Calculated properties

Task: estimate the DFT-PBE result for Ca2AuN (Fm-3m) (remark: doubtful: the gap is so narrow that the bands may be inverted).
Answer: hole conductivity effective mass (directional harmonic mean) 0.224 m_0

Q: What does LAK give for CSi₂O₆ (C2)?
A: The hole conductivity effective mass (directional harmonic mean) is 2.774 m_0.

Task: estimate the DFT (LDA) result for cubic perovskite caesium lead fluoride.
Answer: hole conductivity effective mass (directional harmonic mean) 0.324 m_0

Q: What does DFT-PBEsol give for aluminium orthovanadate (I4₁/a)?
A: The hole conductivity effective mass (directional harmonic mean) is 1.440 m_0.

Q: What does DFT-PBE give for Cs2KInI6 (Fm-3m) (+2.4% biaxial strain in the (001) plane, other dimensions held) (remark: doubtful)?
A: The hole conductivity effective mass (directional harmonic mean) is 1.311 m_0.

Q: What does SCAN give for KH₂PO₃Te (Cm) (+2.4% uniaxial strain along [010], other dimensions held) (remark: doubtful)?
A: The hole conductivity effective mass (directional harmonic mean) is 1.654 m_0.

Task: estimate the optB88-vdW result for LiCuIBr (P3m1) (remark: doubtful).
Answer: hole conductivity effective mass (directional harmonic mean) 0.709 m_0

Task: estimate the DFT-PBEsol result for ordered CuIn₀.₇₅Al₀.₂₅O₂ (P2/m) (+1% uniaxial strain along [001], other dimensions held) (remark: doubtful).
Answer: hole conductivity effective mass (directional harmonic mean) 3.085 m_0